DFT results

polar orthorhombic ZrO2, hafnium substituting for zirconium; HSE06 (remark: spin-orbit coupling matters here, and is left out; less sure for a partly filled d or f shell; the carriers may be the host's own; a charge may not be stable; the host's gap may be too narrow); (2+/0) level relative to the valence band maximum 0.74 eV; (2+/0) level's depth below the conduction band minimum 4.79 eV
m-HfO2, lanthanum substituting for hafnium paired with an oxygen monovacancy, O site surrounded by 3 Hf atoms averaging 2.08 Å away, m_tot(q = +2) = 1 μB, m_tot(q = +1) = 0 μB; HSE06 (remark: the host itself traps this carrier about as well); (2+/1+) level relative to the valence band maximum 0.18 eV; (2+/1+) level's depth below the conduction band minimum 5.54 eV
inner-site N_S defect in an isolated TiS3 monolayer; r2SCAN+rVV10 (remark: such values missed their lab check); (1+/0) level relative to the valence band maximum -0.35 eV; (1+/0) level's depth below the conduction band minimum 0.87 eV; position of the +1/0 defect transition level relative to E_vac -5.94 eV; (0/1−) level relative to the valence band maximum 0.47 eV; (0/1−) level's depth below the conduction band minimum 0.05 eV; position of the 0/-1 defect transition level relative to E_vac -5.12 eV
ordered Hf0.5Zr0.5O2 (space group P21, No. 4), silicon substituting for hafnium, chemically ordered alloy; DD-RSH-CAM (remark: a charge may not be stable); (0/1−) level relative to the valence band maximum 5.53 eV; (0/1−) level's depth below the conduction band minimum 1.21 eV; (1−/2−) level relative to the valence band maximum 5.64 eV; (1−/2−) level's depth below the conduction band minimum 1.10 eV
anatase (TiO2), vanadium substituting for titanium; G0W0 from r2SCAN + r2SCAN relaxation energies (remark: less sure for a partly filled d or f shell; the host's gap is unsure; not converged with the cell's size; not checked against measurements); (1+/0) level relative to the valence band maximum 2.31 eV
interstitial W inside the layer in free-standing monolayer WSe2 (2H) under 2% biaxial tension; r2SCAN+rVV10+SOC (remark: the same atoms are lower as another defect; such values missed their lab check); (1+/0) level relative to the valence band maximum 0.12 eV; (1+/0) level's depth below the conduction band minimum 1.04 eV; position of the +1/0 defect transition level relative to E_vac -5.04 eV; (0/1−) level relative to the valence band maximum 1.30 eV; (0/1−) level's depth below the conduction band minimum -0.13 eV; position of the 0/-1 defect transition level relative to E_vac -3.87 eV
corundum (Al2O3), ruthenium substituting for aluminum, total spin moment of 2 μB in the -3 charge state and 1 μB in the -4 charge state, with a metastable structure in the -3 charge state; HISS (remark: one charge is never the lowest (negative U); an unsure charge correction; this method missed its lab check); (3−/4−) level relative to the valence band maximum 8.85 eV; (3−/4−) level's depth below the conduction band minimum 0.60 eV
rutile SnO2 (space group P42/mnm), vacancy of O, in its lowest form at each charge; r²SCAN (remark: not checked against measurements); (2+/1+) level relative to the valence band maximum 1.42 eV; d(E_T − E_V)/dp, +2/+1 level 4 meV/GPa; pressure coefficient of E_C − ε(+2/+1) 50 meV/GPa
Rh substitutional at the Mo site of freestanding single-layer 2H-MoTe2; r2SCAN+rVV10 (remark: such values missed their lab check); (2+/1+) level relative to the valence band maximum -0.37 eV; (2+/1+) level's depth below the conduction band minimum 1.54 eV; position of the +2/+1 defect transition level relative to E_vac -5.44 eV; (1+/0) level relative to the valence band maximum 0.26 eV; (1+/0) level's depth below the conduction band minimum 0.91 eV; position of the +1/0 defect transition level relative to E_vac -4.81 eV
interstitial O in amorphous In-Ga-Zn oxide (In:Ga:Zn = 3:2:1), at a site where it rests at charge 0 as a peroxide ion, with O bonded to In at 2.15 Å, Zn at 2.17 Å, In at 2.55 Å, and O bonded to Ga at 1.88 Å, Zn at 2.19 Å; HSE06 (remark: a learned potential made the glass; not checked against measurements, and a related check on crystals missed; one site in one model); (0/2−) level relative to the valence band maximum 1.60 eV
β-Ga2O3, gallium–oxygen divacancy, global-minimum configuration found for each charge state; DD-r2SCAN (remark: not checked against measurements); (0/1−) level relative to the valence band maximum 2.80 eV; d(E_T − E_V)/dp, 0/-1 level 15 meV/GPa; pressure coefficient of E_C − ε(0/-1) 30 meV/GPa
orthorhombic SrBi2Ta2O9 (space group Cmc21, No. 36), hydrogen in an interstitial position; r2SCAN with HSE06 band edges (remark: a lower state may be missing; a charge may not be stable; the host's gap is unsure); (1+/1−) level relative to the valence band maximum 3.73 eV; (1+/1−) level's depth below the conduction band minimum 0.04 eV
interstitial Ru in amorphous Si4O5N2, averaged over the lowest-energy site in each cell; PBEsol on r2SCAN geometries (remark: not checked against measurements; a learned potential made the glass; this method may prefer other sites; inside a band); (3+/2+) level relative to the valence band maximum -0.63 eV
α-Si3N4, chromium substituting for silicon, Wyckoff 6c, CN = 4 (N), d_avg = 1.74 Å; r2SCAN with HSE06 band edges (remark: less sure for a partly filled d or f shell; a charge may not be stable; the carriers may be the host's own; the host's gap may be too narrow; this method missed its lab check); (2+/1+) level relative to the valence band maximum 0.09 eV; (2+/1+) level's depth below the conduction band minimum 6.04 eV
4H-SiC, arsenic substituting for silicon paired with a carbon monovacancy, hexagonal Si site plus cubic (k) C site, M(q = +3) = 0 μ_B, M(q = +2) = 1 μ_B; DD-r2SCAN (remark: the pair isn't bound at some charges); (3+/2+) level relative to the valence band maximum 0.84 eV; (3+/2+) level's depth below the conduction band minimum 2.66 eV
Re_Mo with an adjacent Se vacancy in freestanding single-layer 2H-MoSe2; dielectric-dependent range-separated hybrid r2SCAN (remark: such values missed their lab check); (1+/0) level relative to the valence band maximum 0.76 eV; (1+/0) level's depth below the conduction band minimum 1.68 eV; position of the +1/0 defect transition level relative to E_vac -5.23 eV; (0/1−) level relative to the valence band maximum 1.78 eV; (0/1−) level's depth below the conduction band minimum 0.66 eV; position of the 0/-1 defect transition level relative to E_vac -4.21 eV
GeSi3 (space group P-4m2), Co on Ge's site, an ordered alloy; DD-RSH-CAM (remark: less sure for a partly filled d or f shell; this method missed its lab check); (0/1−) level relative to the valence band maximum 0.38 eV; (0/1−) level's depth below the conduction band minimum 0.52 eV
diamond cubic Si (space group Fd-3m), B on Si's site next to a vacancy of Si, net spin 1 μB at charge 0 and 2 μB at charge -1; DD-r2SCAN (remark: the spin is unsure); (0/1−) level relative to the valence band maximum 0.69 eV; (0/1−) level's depth below the conduction band minimum 0.46 eV
Se adatom on a freestanding 1T-phase ZrSe2 monolayer; dielectric-dependent range-separated hybrid r2SCAN (remark: one charge is never the lowest in HSE06 (negative U); such values missed their lab check); (0/1−) level relative to the valence band maximum 1.93 eV; (0/1−) level's depth below the conduction band minimum -0.11 eV; position of the 0/-1 defect transition level relative to E_vac -4.57 eV; (1−/2−) level relative to the valence band maximum 1.08 eV; (1−/2−) level's depth below the conduction band minimum 0.74 eV; position of the -1/-2 defect transition level relative to E_vac -5.41 eV
C-type Sc2O3, chromium in an interstitial position; DD-RSH-CAM (remark: a lower state may be missing; less sure for a partly filled d or f shell; the host's gap may be too wide; this method missed its lab check); (3+/2+) level relative to the valence band maximum 4.15 eV; (3+/2+) level's depth below the conduction band minimum 3.12 eV; (2+/1+) level relative to the valence band maximum 5.48 eV; (2+/1+) level's depth below the conduction band minimum 1.80 eV; (1+/0) level relative to the valence band maximum 6.53 eV; (1+/0) level's depth below the conduction band minimum 0.75 eV
alpha-CaF2, lithium substituting for calcium; HSE06 (remark: the host's gap may be too narrow; not checked against measurements); (0/1−) level relative to the valence band maximum 1.40 eV; (0/1−) level's depth below the conduction band minimum 8.05 eV
ferroelectric LiNbO3, chromium substituting for lithium; r2SCAN with HSE06 band edges (remark: less sure for a partly filled d or f shell; the host's gap is unsure; this method missed its lab check); (3+/2+) level relative to the valence band maximum 1.88 eV; (3+/2+) level's depth below the conduction band minimum 3.15 eV
additional Cu atom in porous low-k organosilicate (SiCOH) containing two CH3 groups for every three Si, averaged over the lowest-energy site in each cell; r²SCAN (remark: not checked against measurements; the glass is a bond-switching model); (1+/1−) level relative to the valence band maximum 4.10 eV
Sc adatom on a freestanding 2H-WS2 monolayer; HSE06 (remark: such values missed their lab check); (2+/1+) level relative to the valence band maximum 0.44 eV; (2+/1+) level's depth below the conduction band minimum 1.92 eV; position of the +2/+1 defect transition level relative to E_vac -5.67 eV; (1+/0) level relative to the valence band maximum 1.72 eV; (1+/0) level's depth below the conduction band minimum 0.64 eV; position of the +1/0 defect transition level relative to E_vac -4.39 eV